{"formula": "the reaction Co(iPr-amd)2* → Co(CH3CH(CH3)NC(CH3)NC(CH3)CH3)(iPr-amd)* + H* on Co/Si-terminated CoSi(100) precovered with 0.6 iPr-amd per nm²", "case": "1.56 nm² cell, iPr-amd: N,N'-diisopropylacetamidinate", "xc": "rev-vdW-DF2", "remark": "DFT didn't follow the whole path", "C-H separation at the saddle point for the dissociating bond [Å]": 1.69, "modulus of the imaginary harmonic frequency of the transition structure on a rigid slab [cm⁻¹]": 811, "net Bader charge of the adsorbate at the transition state [e]": -0.88, "ΔE_ZPE‡ for the forward reaction [eV]": -0.19}